Simulation summary

formula	space group	method	result
GaMo₆Si	Pm3̄, no. 200	r2SCAN	crystal density 9.440 g/cc; mean nearest-neighbor separation 2.511 Å; a-axis length 4.911 Å; average Ga-site bond length (12 nearest neighbors) 2.751 Å
RbSeTl	R3m, no. 160	r2SCAN	crystal density 5.420 g/cc; mean nearest-neighbor separation 3.118 Å; a-axis length 4.587 Å; c-axis lattice parameter 18.61 Å; average Se-site bond length (6 nearest neighbors) 3.177 Å